Calculated properties

formula  space group  case  functional  remark  result
N diffusion along the coincidence interface of Ru(0001) with N-terminated wurtzite AlN(000-1)  -  matched at 4:3 surface cells, rotated by 30°, AlN strained by 0.5% and 0.5%  r2SCAN  this method missed its lab check; an idealized interface  excess energy of N on a substitutional site over the most favorable N configuration there 0.00 eV; ΔE(N_i) relative to the most stable N state there 0.04 eV
amorphous In-Ga-Zn-O (In:Ga:Zn = 2:1:1)  -  Zn atom (bonded to 4 O; 3.30 Å from the defect) at an O vacancy with one H 2.9 Å away (charge -1; as H on metal; the missing O was bonded to 2 In, 1 Ga and 1 Zn; the metals nearest to the vacant site are Ga at 1.6 Å, In at 1.9 Å, Zn at 2.3 Å, In at 2.3 Å and Zn at 3.0 Å)  r2SCAN  such values missed their lab check; a learned potential made the glass; it may ionize in a larger cell; metals trap two of the electrons, and in HSE06 such forms are almost never as stable as charge +1  ⁶⁷Zn NMR quadrupolar coupling parameter C_Q 19.5 MHz; quadrupolar asymmetry parameter ηQ 0.89
amorphous In-Ga-Zn oxide (In:Ga:Zn = 1:3:2)  -  Ga atom (neighbours O at 1.91, 1.91, 1.99, 2.06 and 2.12 Å; H at 1.88 Å; nearest metal Zn at 2.86 Å; 1.88 Å from the defect) at interstitial H (charge -1; as H on metal; nearest metals In at 1.9 Å, Ga at 1.9 Å, Zn at 2.0 Å, Ga at 3.1 Å and Ga at 3.3 Å)  HSE06 ΔSCF on r²SCAN geometries  not checked against measurements; a learned potential made the glass; usually not the lowest form at this charge; without the cell's charged background, about 0.2 eV higher per unit of positive charge  Ga 2p core-level binding energy shift relative to the Ga average in the defect-free film -0.29 eV
aluminium nitride  -  Ru_Al center, charge -1, spin 1, about C3v symmetry, nucleus: Al with 4 N at 1.88 to 1.90 Å, 5.41 Å from the atom with the most spin, mean of 3 alike  PBEsol on HSE06 geometries  the ground state is unsure  ²⁷Al quadrupolar coupling constant 2.04 MHz; site spin magnetisation (Voronoi-cell integration) 0.002 electrons
ruthenium metal  Fm-3m  under a constant hydrostatic pressure of 4 GPa, in tension along [111], other stresses relaxed, stress and strain counted from the hydrostatic state  r2SCAN  past the first instability in r2SCAN  ΔH at tensile strain ε = 5% 59.3 meV atom⁻¹; ΔH at tensile strain ε = 7.5% 125.9 meV atom⁻¹; ΔH at tensile strain ε = 10% 210.1 meV atom⁻¹; ΔH at tensile strain ε = 12.5% 306.8 meV atom⁻¹; ΔH at tensile strain ε = 15% 411.6 meV atom⁻¹; ΔH at tensile strain ε = 17.5% 520.4 meV atom⁻¹
LaCl3(10-10) slab  -  reaction La* + 3 Cl* + 2 NMe3(g) → La vacancy + LaCl3(NMe3)2(g) at a top La atom (originally bonded to 8 Cl), 1.96 nm² cell  RPBE//r²SCAN+rVV10  not checked against measurements  energy of the overall reaction per atom removed 0.59 eV
amorphous In-Ga-Zn oxide (In:Ga:Zn = 2:1:2)  -  O atom (neighbours Zn at 1.98 Å (which has 4 O), In at 2.11 Å (6 O), In at 2.14 Å (3 O); 3.4 Å from the defect) at an O vacancy holding one H (charge 0; as H on metal; the missing O was bonded to 2 In and 1 Ga; nearest metals Ga at 1.6 Å, In at 1.7 Å, Ga at 3.3 Å, In at 3.4 Å and Zn at 3.5 Å)  LAK on r²SCAN geometries  a learned potential made the glass; it may ionize in a larger cell; this form is never the stable one in HSE06  l = 0 component of the spin population in the atom's PAW augmentation sphere 0.004 electrons; p-electron spin moment of the atom within its PAW sphere 0.065 electrons
amorphous gallium-zinc oxide (1:1 Ga:Zn)  -  O atom (bonded to 2 Ga and 1 Zn; 3.12 Å from the defect) at an O vacancy (charge +2; the missing O was bonded to 2 Ga and 2 Zn; nearest metals Ga at 2.2 Å, Zn at 2.4 Å, Zn at 2.5 Å, Ga at 2.6 Å and Ga at 3.2 Å)  HSE06 on r²SCAN geometries  such values missed their lab check; a learned potential made the glass; the sign means little, as η is near 1  ¹⁷O quadrupolar coupling constant C_Q 4.33 MHz
subsurface interstitial H under the N-terminated ε-TaN(10-11) surface  -  the most weakly bound atom of an adsorbed layer of 9.5 H atoms/nm² (8 per cell), with the others left on the surface, most stable site up to 2.15 Å deep  rev-vdW-DF2  this method missed its lab check on pure metals  E − E(H on surface) 0.83 eV
LiF(100) slab  -  ligand transfer F* + HfCl4 → Cl* + HfFCl3, which hands Cl to a top Li atom (originally bonded to 5 F), 1.18 nm² cell  RPBE//r²SCAN+rVV10  not checked against measurements  reactant adsorption energy before reaction (negative means binding) 0.03 eV; reaction energy from the separated reactants to the separated products 0.21 eV
surface-fluorinated α-Al2O3(0001), 15.3 F nm⁻²  -  ligand transfer F* + CH3COCl → Cl* + CH3COF, which hands Cl to a top Al atom (originally bonded to 3 O and 3 F), 1.37 nm² cell  rev-vdW-DF2//r²SCAN+rVV10  not checked against measurements; a surface atom is also pulled from its site; the product has a lower form  reaction energy from the separated reactants to the separated products 2.39 eV; E_des of the gaseous product 0.42 eV
hafnium metal  P63/mmc  Pd in solid solution  optB86b-vdW on r²SCAN geometries  the same calculation in r2SCAN missed its lab check on differences between solutes  activation energy for vacancy-mediated diffusion at equilibrium, referenced to the most stable site 2.99 eV
SiO2 (amorphous, Si-CH3 coverage 4.1 nm⁻²)  -  etch step (*O)2Si(CH3)2 + HF(g) + H2O(g) → (*O)2SiF(CH3) + CH4(g) + H2O(g) (HF replacing CH3, with H2O as the proton's relay), at the Si that starts bonded to O at 1.64, O at 1.65, C at 1.84 and C at 1.85 Å, whose 1.85 Å bond breaks, 1.45 nm² cell  rev-vdW-DF2//r²SCAN+rVV10  r2SCAN+rVV10 missed its lab check on barriers; may include the release of crowding strain; one patch of a glass that a learned potential made; one site of one small amorphous model  energy barrier from the adsorbed reactants to the transition state 2.10 eV
excess W atom in non-crystalline GeSe  -  mean over cells' lowest sites  r2SCAN  not checked against measurements; a learned potential made the glass  (+3/+1) level relative to the valence band maximum 0.12 eV; (+1/0) level relative to the valence band maximum 0.40 eV
an α-In2Se3-type monolayer of In2Te3  -  relaxed from a polar start, fourfold metal below and sixfold above  PBEsol with spin-orbit coupling  not checked against measurements  energy of the valence band top at the Gamma point measured from the vacuum level above -5.340 eV; CBM at Γ vs. vacuum (top surface) -4.751 eV
gaseous CoH(cod)⁺  -  doublet, rearranged, cation of: (1,5-cyclooctadiene)hydridocobalt  r²SCAN-D4//ωB97X-D3(BJ)  a ground state's spin is unsure  Eel(quartet) − Eel(doublet) 0.36 eV